Calculated properties

At the r²SCAN+rVV10 with HSE06 band edges level, the O<sub>F</sub> defect in monoclinic TeOF<sub>2</sub> [P2<sub>1</sub>, #4] (2a site (0.3, 0.08, 0.17), most favorable growth conditions for the defect) shows a defect formation energy at mid-gap of 0.64 eV.
According to r²SCAN with HSE06 band edges, the Mn<sub>Be</sub> defect in tetragonal Ag<sub>2</sub>BeSiS<sub>4</sub> [I-4, #82] (under the most favorable growth conditions for the defect) (remark: further charges may be stable) has a defect formation energy at mid-gap of 0.12 eV.
According to r²SCAN with HSE06 band edges, interstitial K in monoclinic ZrO2 [P21/c] (in the growth that favours it most) (remark: further charges may be stable) has a defect formation energy at mid-gap of 3.73 eV.
According to r²SCAN with HSE06 band edges, Ti on Nb's site in R-Nb2O5 [C2/m] (in the growth that favours it most) (remark: further charges may be stable) has a defect formation energy at mid-gap of 1.04 eV.